Simulation summary

Calculations on RuBiO4 [C2/c, no. 15] with DFT-r2SCAN yield a formation enthalpy of -1.21 eV/atom. Calculations on Ta3Te2 [I4/mmm, no. 139] with r²SCAN+rVV10 yield a formation enthalpy of -0.29 eV/atom.